DFT results

a Si dangling bond (backed by two N and one O) with added SH near the interface of Si2N2O on Si(001), 3.4 Å into the amorphous Si2N2O from interface 2 | HISS (remark: one site in one model; the site was built around H, so may be tight; a lower structure may be missing; its depth differs with its charge; not checked against measurements) | SH binding energy (positive = bound) vs. the free radical, charge state 0 before and after 1.40 eV | ΔEb (positive if bound) relative to a free SH radical for EF = E_VBM(Si) -0.59 eV | binding energy (positive if bound) relative to a free SH radical, Fermi level at mid-gap of Si 0.11 eV | Eb relative to an isolated SH radical (positive if bound), EF at the conduction-band minimum of Si 0.82 eV